Computed values

Formula, Space group, Theory, Remark, Mixing energy relative to Ta3Sn and Ta3Au in the Pm-3n structure [meV atom⁻¹]
Ta12Sn3Au, Fm-3, r²SCAN+SOC, doubtful: it includes the strain energy of another functional's geometry, 17.98